{"compound": "monoclinic hafnium oxide", "system": "pair made of a substitutional Sc impurity at the Hf site and interstitial Cu (Sc_Hf–Cu_i), charge -1, spin 1/2, about C1 symmetry, nucleus: O with 4 Hf at 2.09 to 2.30 Å and 1 Cu at 2.27 Å, 2.27 Å from the atom with the most spin", "method": "HSE", "remark": "this charge is never the stable one", "principal ¹⁷O hyperfine value (smallest in size) [MHz]": -40.0, "principal ¹⁷O hyperfine value (middle in size) [MHz]": -40.1, "principal ¹⁷O hyperfine value (largest in size) [MHz]": -70.7, "core-polarization part of the isotropic ¹⁷O hyperfine coupling [MHz]": 7.59}
{"compound": "initially bare Si0.5Ge0.5(100)-p(2×2) with buckled dimers after adsorption of 9.8 H per nm²", "system": "in-plane supercell area: 1.23 nm2", "method": "r2SCAN+rVV10", "remark": "a rebuilt layer, which a real surface needn't reach; one random arrangement of the alloy; this method missed its lab check on level shifts", "shift of the vacuum level from the unmodified surface (against the potential deep in the slab) [eV]": -0.31}
{"compound": "clean Co(0001)", "system": "O atom (in C4O4W; bonded to C; one of 3 alike) of the adsorbed product of the step W(CO)5* → W(CO)4* + CO* (earlier: W(CO)6 dissociates at its bond to CO), adsorbate coverage of 1.19 per nm²", "method": "r2SCAN on r2SCAN+rVV10 geometries", "remark": "the product may have lower forms; a charge-transfer final state, so the main line may lie higher", "Bader charge of O (with the core hole, counting its charge) [e]": -0.71, "adsorbate's gain of Bader electrons with the core hole (which overstates the charge transfer)": 0.91}
{"compound": "α-cristobalite SiO2(101) with 4.9 Q³ silanols/nm²", "system": "C atom (in C3H9NSi; bonded to 3 H and N; one of 2 alike) of the adsorbed product of the step O-SiMe2(NMe2)* + H → O-SiMe(NMe2)* + CH4 (earlier: SiMe2(NMe2)2 binds at O-H and loses NMe2 as HNMe2), adsorbate coverage of 0.61 per nm²", "method": "HSE06 ΔSCF on r2SCAN+rVV10 geometries", "remark": "not checked against measurements; the product may have lower forms", "core-level C 1s binding-energy shift (relative to C bonded to 3 H and N in gaseous SiMe2(NMe2)2) [eV]": 0.19}
{"compound": "gallium nitride", "space_group": "#216", "system": "shear plane (111), shear direction [1-10], remaining stresses zero", "method": "HSE06 on r2SCAN geometries", "remark": "the same calculation in r2SCAN missed its lab check", "ideal shear strength (estimated at r2SCAN's peak strain) [GPa]": 18.3}
{"compound": "metathesis reaction WH3F3 + SiH4 → WH4F2 + SiH3F in the gas phase", "method": "transition-state theory with Eckart tunneling on r2SCAN-D4//ωB97X-D3(BJ)", "remark": "not checked against measurements", "log10 of the rate constant in cm³ molecule⁻¹ s⁻¹ (100 °C, high-pressure limit)": -19.2, "log10 of the rate constant in cm³ molecule⁻¹ s⁻¹ (200 °C, high-pressure limit)": -18.0, "log10 of the rate constant in cm³ molecule⁻¹ s⁻¹ (300 °C, high-pressure limit)": -17.2, "log10 of the rate constant in cm³ molecule⁻¹ s⁻¹ (400 °C, high-pressure limit)": -16.6}
{"compound": "metathesis reaction NbH2F3 + SiH4 → NbH3F2 + SiH3F in the gas phase", "method": "ωB97X-D3(BJ)", "reaction entropy at 298 K and 1 bar [J/(mol K)]": 13.3, "zero-point contribution to the reaction enthalpy [kJ/mol]": 0.7}
{"compound": "the reaction SiHCl3* → SiCl3* + H* on Si-terminated tetragonal WSi2(112) precovered with 9.6 CO per nm²", "system": "1.24 nm² cell", "method": "harmonic transition-state theory on optB88-vdW//rev-vdW-DF2", "remark": "the same calculation in rev-vdW-DF2 missed its lab check on clean surfaces' barriers; the surface itself rearranges; the layer rearranges into a lower form than its reference; the layer has a lower arrangement that the search missed; the barrier may be far too high, as the path may not begin at the reactant's lowest pose; the saddle has no imaginary mode on a rigid slab; a structure isn't fully relaxed; counts from the reactant's rearranged layer; the top may be too high, as its layer is in a higher form than the reactant's; the search may have missed a lower arrangement of the layer; may include a further rebuilding of the surface; the layer is metastable; the saddle is mainly another motion than the bond's breaking; may be too fast, as any rise to the separated fragments isn't counted", "log10 of the forward rate constant in s⁻¹ (200 °C)": -5.6, "log10 of the forward rate constant in s⁻¹ (300 °C)": -2.5, "log10 of the forward rate constant in s⁻¹ (400 °C)": -0.3}
{"compound": "the aqueous oxidation of the Ge-Ge bond of Ge(SiH3)2(OH)-GeH3 (a cluster model of SiGe) by peracetic acid", "system": "3 further explicit waters, etchant at 1 mol/L, one-step oxidation", "method": "PBE0-D3(BJ)/SMD//B3LYP-D4", "remark": "this method missed its lab check", "Gibbs energy of the transition state relative to the separated reactants (2 Ge-O bonds form, Ge-Ge breaks, O-O breaks and H transfer, 25 °C) [kJ/mol]": 111.0}
{"compound": "F–Si(100)(2×1) with one Si–F bond per dimer atom", "system": "C atom (in C2H8NSi; bonded to 3 H and N; one of 2 alike) of reacted SiH3(NMe2) (split into C2H8FNSi (with F from the slab, with no bond to the surface) and H (on Si)), adsorbate coverage of 0.85 per nm²", "method": "PBEsol ΔSCF on r2SCAN+rVV10 geometries", "remark": "not checked against measurements; other products may be lower", "core-level C 1s binding-energy shift (relative to C bonded to 3 H and N in gaseous SiH3(NMe2)) [eV]": -0.19}
{"compound": "reaction Pt(CH3)3Cp(g) + 73/8 O2(g) → Pt(s) + 8 CO2(g) + 19/4 H2(g) + 9/4 H2O(g)", "method": "RPBE//rev-vdW-DF2", "remark": "this method missed its lab check, putting depositions too far uphill", "electronic reaction energy [eV]": -37.02, "reaction free energy with each gas at 1 bar (200 °C) [eV]": -39.97, "reaction free energy with each gas at 1 bar (300 °C) [eV]": -40.47, "reaction free energy with each gas at 1 bar (400 °C) [eV]": -40.98}
{"compound": "amorphous oxide with a metal composition of In:Ga:Zn = 2:3:1", "system": "Ga atom (with a share of the trapped electrons; neighbours O at 1.87, 1.88 and 1.97 Å; nearest metal In at 2.67 Å; 1.79 Å from the defect) at an O vacancy holding one H (charge -1; as H on metal; the missing O was bonded to 1 In and 2 Ga; nearest metals In at 1.8 Å, Ga at 1.8 Å, Ga at 2.4 Å, Zn at 2.8 Å and In at 2.9 Å)", "method": "r²SCAN", "remark": "such values missed their lab check; a learned potential made the glass; metals trap two of the electrons, and in HSE06 such forms are almost never as stable as charge +1", "quadrupole coupling C_Q of ⁷¹Ga [MHz]": 18.0, "field-gradient asymmetry η": 0.40}